Simulation summary

1. gas-phase dissociative ionization e⁻ + MoCpCl(CO)3 → MoCp(CO)3 + Cl⁺ + 2 e⁻: r²SCAN-D4//ωB97X-D3(BJ) (remark: not checked against measurements) reaction threshold energy from thermochemistry at 0 K 16.12 eV
2. F⁻ production by DEA to gas-phase AlF₂I with AlFI as the neutral fragment: ωB97M-V//ωB97X-D3(BJ) (remark: not checked against measurements) reaction threshold energy from thermochemistry at 0 K 3.22 eV
3. electron-impact cracking of TiCl₂Br₂ gas to TiClBr₂⁺ + Cl + 2e⁻: ωB97M-V//ωB97X-D3(BJ) (remark: not checked against measurements) reaction threshold energy from thermochemistry at 0 K 12.62 eV
4. gas-phase DEA reaction SrI₂ + e⁻ → SrI⁻ + I: CCSD(T)//ωB97X-D3(BJ) (remark: not checked against measurements) reaction threshold energy from thermochemistry at 0 K 2.24 eV
5. gas-phase dissociative ionization e⁻ + InMe(OMe) → In(OMe) + CH3⁺ + 2 e⁻: ωB97M-V//ωB97X-D3(BJ) (remark: not checked against measurements) reaction threshold energy from thermochemistry at 0 K 10.39 eV
6. gas-phase dissociative electron attachment e⁻ + CrO2HEt → Cr(O)HEt⁻ + O: ωB97M-V//ωB97X-D3(BJ) (remark: not checked against measurements; unsure, as CCSD(T) disagrees; the double hybrid and the other functionals disagree) reaction threshold energy from thermochemistry at 0 K 2.92 eV
7. the gas-phase dissociative ionization e⁻ + SnHCl → SnCl⁺ + H + 2 e⁻: ωB97M-V//ωB97X-D3(BJ) (remark: not checked against measurements) reaction threshold energy from thermochemistry at 0 K 9.66 eV
8. the gas-phase dissociative electron attachment e⁻ + Zn(vinyl)2 → Zn(vinyl) + C2H3⁻: ωB97M-V//ωB97X-D3(BJ) (remark: not checked against measurements) reaction threshold energy from thermochemistry at 0 K 2.83 eV
9. electron-impact cracking of SnCl₂Br gas to SnClBr⁺ + Cl + 2e⁻: ωB97M-V//ωB97X-D3(BJ) (remark: not checked against measurements) reaction threshold energy from thermochemistry at 0 K 11.60 eV
10. gas-phase reaction e + Ni(CO)(PF₃) → PF₃⁺ + Ni(CO) + 2e: PBE0-D3(BJ)//ωB97X-D3(BJ) (remark: not checked against measurements) reaction threshold energy from thermochemistry at 0 K 12.84 eV
11. gas-phase dissociative electron attachment e⁻ + B(allyl)Cl2 → B(allyl)Cl + Cl⁻: CCSD(T)//ωB97X-D3(BJ) (remark: not checked against measurements) reaction threshold energy from thermochemistry at 0 K 1.08 eV
12. gas-phase ion-pair formation e⁻ + Si(iBu)F2 → SiF2⁻ + iBu⁺ (rearranged) + e⁻: CCSD(T)//ωB97X-D3(BJ) (remark: not checked against measurements) reaction threshold energy from thermochemistry at 0 K 7.96 eV
13. electron-impact fragmentation of C₃H₆ gas into the cation CH₃CCH₂⁺ and the atomic anion H⁻, parent molecule: propene: B2GP-PLYP-D3(BJ)//ωB97X-D3(BJ) (remark: not checked against measurements) reaction threshold energy from thermochemistry at 0 K 11.46 eV
14. the gas-phase dissociative ionization e⁻ + HfEtCl2 → HfEtCl⁺ (rearranged) + Cl + 2 e⁻: PBE0-D3(BJ)//ωB97X-D3(BJ) (remark: not checked against measurements) reaction threshold energy from thermochemistry at 0 K 11.73 eV
15. the gas-phase dissociative electron attachment e⁻ + ZrMe(OMe) → Zr(OMe)⁻ + CH3: ωB97M-V//ωB97X-D3(BJ) (remark: not checked against measurements; a ground state's spin is unsure) reaction threshold energy from thermochemistry at 0 K 2.41 eV
16. gas-phase dissociative ionization e⁻ + phenol → Ph + OH⁺ + 2 e⁻: r²SCAN-D4//ωB97X-D3(BJ) reaction threshold energy from thermochemistry at 0 K 17.53 eV